Calculated properties

Q: What does DD-PBE0 on HSE06 geometries give for the complex formed by a gallium substitutional on germanium and an aluminum substitutional on germanium (Ga_Ge–Al_Ge) in rutile GeO2 (charge -1, spin 1/2, about Cs symmetry, nucleus: O with 1 Ge at 1.95 Å, 1 Al at 1.98 Å and 1 Ga at 2.05 Å, with the most spin)?
A: The ¹⁷O isotropic hyperfine coupling constant is -53.5 MHz, the axial component of the ¹⁷O hyperfine tensor, (A∥ − A_iso)/2 is -126 MHz, the electric quadrupole interaction constant eQV_zz/h of O-17 is -12.2 MHz and the ∫(ρ↑ − ρ↓) dV over the atom's Voronoi cell is 0.828 electrons.